Simulation summary

Al3CuNiPt (R3m), Zn_Al defect (next to 3 Al, 3 Cu, 3 Ni and 1 Pt), 1 in every 12 substituted; PBEsol; substitution energy E_sub: 0.71 eV
beta-ZrNCl, Se_Cl defect, 1 in every 8 substituted; PBE+D3(BJ); substitution energy E_sub: 2.90 eV
B11 ZrAg (P4/nmm), Pd substituting for Ag, 1 in 16; PET-OMAD-S (machine-learned potential); substitution energy E_sub: -0.98 eV
HfTi4N5 (C2/m), O substituting for N (next to 2 Hf and 4 Ti), 1 in 15; r²SCAN (remark: doubtful: it includes the strain energy of another functional's geometry); substitution energy E_sub: -1.57 eV